Crystal, System, Method, Average length of the Y–B bonds [angstrom], Intermolecular d_min(C···H) [angstrom], Smallest intermolecular H–H separation [angstrom], Intermolecular d_min(B···H) [angstrom]
solid Y2(C2H12B2N)6 (C2H12B2N has SMILES [BH3-][N+]([BH3-])(C)C), "molecular crystal, space group Pna21, 4 formula units per primitive cell", rev-vdW-DF2, 2.725, 2.66, 2.13, 2.95